First-principles data

clean C54 TiSi₂(001) surface, surface Si atom (bonded to H, Si and 4 Ti; level with the adsorbate-free surface's top heavy atom) beside reacted trisilylamine (split into H8NSi3 (on Si and Ti) and H (on Si and Ti)), adsorption density 0.64 nm⁻² by r²SCAN+rVV10 (remark: the thin slab distorts; the surface is metastable, as it has a lower form; other products may be lower) => interatomic distance between bonded Si and H atoms 1.65 angstrom, bonded Si–Si distance 2.53 angstrom, shortest Si–Ti bond length 2.58 angstrom, longest Si–Ti bond length 2.87 angstrom
Si(100)-(2×1):H with H–Si–Si–H dimers, surface Si atom (bonded to H and 2 Si, and to N of the adsorbate; 0.1 Å above the adsorbate-free surface's top heavy atom) beside reacted Sn(NMe2)4 (split into C6H18N3Sn (on Si) and C2H6N (on Si)), adsorption density 0.85 nm⁻² by r²SCAN+rVV10 (remark: other products may be lower) => interatomic distance between bonded Si and H atoms 1.51 angstrom, bonded Si–Si distance 2.35 angstrom, substrate–adsorbate bond distance d(Si–N) 1.74 angstrom
bare (010) surface of NiSi (space group Pnma, b < a and b < c), Si atom (in ClH2Si; bonded to 2 H and Cl, and to Si of the surface) of reacted SiH2Cl2 (split into ClH2Si (on Ni and Si) and Cl (on Si)), adsorption density 0.89 nm⁻² by r²SCAN+rVV10 (remark: the thin slab distorts; the surface is metastable, as it has a lower form; other products may be lower) => interatomic distance between bonded Si and H atoms 1.48 angstrom, interatomic distance between bonded Si and Cl atoms 2.15 angstrom, d(Si_ads–Si_surf) 2.32 angstrom, vertical distance above the highest heavy atom of the adsorbate-free surface 2.4 angstrom
bare α-Al2O3(0001), Si atom (bonded to H and 3 Cl, and to O of the surface) of intact adsorbed SiHCl3, coverage 0.73 per nm² by r²SCAN+rVV10 (remark: at best metastable, as a reacted form is lower; a bond of the surface opens) => interatomic distance between bonded Si and H atoms 1.66 angstrom, shortest Si–Cl bond length 2.05 angstrom, longest Si–Cl bond length 2.36 angstrom, interatomic distance of the Si-O bond (adsorbate to substrate) 1.67 angstrom, vertical distance above the highest heavy atom of the adsorbate-free surface 2.1 angstrom